Formula & System & Theory & Remark & Core-level C 1s binding-energy shift (relative to C bonded to 3 H and C in gaseous Hf(MeCp)2Me(OMe)) [eV] & Initial-state part of the C 1s shift (relative to C bonded to 3 H and C in gaseous Hf(MeCp)2Me(OMe)) [eV] & Final-state (screening) part of the C 1s shift (relative to C bonded to 3 H and C in gaseous Hf(MeCp)2Me(OMe)) [eV] \\
\hline
low-cristobalite SiO$_2$ (101) facet terminated by single silanols at 4.9/nm² & C atom (in C12H16HfN; bonded to 3 H and C; one of 2 alike) of the adsorbed product of the step O-Hf(MeCp)2(OMe)* + NH3 → O-Hf(MeCp)2(NH2)* + MeOH (earlier: Hf(MeCp)2Me(OMe) binds at O-H and loses Me as CH4), coverage 0.61 per nm² & r2SCAN ΔSCF on r2SCAN+rVV10 geometries & not checked against measurements; the product may have lower forms & 0.35 & 0.85 & -0.50 \\